DFT results

DFT-PBEsol run on Sc3GeN2 [P63/mmc, No. 194], As-for-N substitution, 1 in 12 finished: substitution energy = 3.57 eV